First-principles data

- ZrTi2C in P63/mmc, (11-20) surface, 4.5 Å film: PET-OMAD-S (machine-learned potential) surface energy 2.32 J/m²
- Ru2TaTi in P4/mmm, (110) slab, 8.7 Å thin film: WC (remark: doubtful: it includes the strain energy of another functional's geometry) surface energy 2.64 J/m²